{"formula": "reaction Ru(PhEt)(chd)* → Ru(cyclo[C(CHCH3)CHCHCHCHCH])(chd)* + H* on Ru(0001) precovered with 5.0 H per nm²", "case": "1.59 nm² cell, PhEt: ethylbenzene, chd: 1,3-cyclohexadiene", "xc": "optB88-vdW//rev-vdW-DF2", "remark": "the same calculation in rev-vdW-DF2 missed its lab check on clean surfaces' barriers; the search may have missed a lower arrangement of the layer; any barrier to entering the layer is left out", "ETS − E(gas-phase reactant) [eV]": -1.39}
{"formula": "the reaction Mo(C6H6)(CO)3* → Mo(CO)3* + C6H6* on Mo(110) precovered with 11.4 O per nm²", "case": "1.75 nm² cell", "xc": "rev-vdW-DF2", "remark": "this method missed its lab check on clean surfaces' barriers; the layer has a lower arrangement that the search missed; the surface itself rearranges; the layer rearranges into a higher form than its reference, and a lower one may exist; only an estimate, as no saddle converged", "ETS − E(gas-phase reactant) [eV]": 0.60}
{"formula": "the reaction Ir(acac)3* → Ir(acac)2* + acac* on Ir(111)", "case": "acac: acetylacetonate", "xc": "RPBE//rev-vdW-DF2", "remark": "the barrier may be far too high, as the path may not begin at the reactant's lowest pose; DFT didn't follow the whole path", "ETS − E(gas-phase reactant) [eV]": 2.80}
{"formula": "*RhCl(PF3)2 → *Rh(PF3)2 + *Cl on Rh(111) predosed with chlorine to 6.4 atoms nm⁻²", "case": "1.57 nm² surface supercell", "xc": "rev-vdW-DF2", "remark": "this method missed its lab check on clean surfaces' barriers; any barrier to entering the layer is left out", "ETS − E(gas-phase reactant) [eV]": -1.47}
{"formula": "reaction SiO* → O* + Si* on Ru/Si-terminated CsCl-type RuSi(110)", "xc": "r2SCAN+rVV10//rev-vdW-DF2", "remark": "the same calculation in rev-vdW-DF2 missed its lab check", "ETS − E(gas-phase reactant) [eV]": -1.41}
{"formula": "MoOCl4(ads) → MoOCl3(ads) + Cl(ads) on tetragonal MoSi2(112) (Si termination, Si precoverage 16.9 nm⁻²)", "case": "1.24 nm² surface supercell", "xc": "RPBE//rev-vdW-DF2", "remark": "the layer has a lower arrangement that the search missed; the saddle has no imaginary mode on a rigid slab; the surface itself rearranges; counts from the reactant's rearranged layer; the saddle is mainly another motion than the bond's breaking", "ETS − E(gas-phase reactant) [eV]": -0.99, "change in apparent activation energy relative to the clean surface, both measured from the gas phase [eV]": 0.49}
{"formula": "reaction AlH3(N(CH3)3)* → AlH3* + N(CH3)3* on Al/Ni-terminated NiAl(110) precovered with 22.4 Ni per nm²", "case": "0.94 nm² surface supercell", "xc": "RPBE//rev-vdW-DF2", "remark": "the barrier may be far too high, as the path may not begin at the reactant's lowest pose; only an estimate, as no saddle converged", "ETS − E(gas-phase reactant) [eV]": -1.11}
{"formula": "the reaction Cu(acac)2* → Cu(acac)* + acac* on Al-terminated θ-CuAl2(001) precovered with 5.5 C2H5 per nm²", "case": "1.83 nm² cell, acac: acetylacetonate", "xc": "optB88-vdW//rev-vdW-DF2", "remark": "the same calculation in rev-vdW-DF2 missed its lab check on clean surfaces' barriers; the surface itself rearranges; the layer rearranges into a higher form than its reference, and a lower one may exist; getting through the layer probably has a higher barrier; the top lies below the separated reactants or products", "ETS − E(gas-phase reactant) [eV]": -1.18}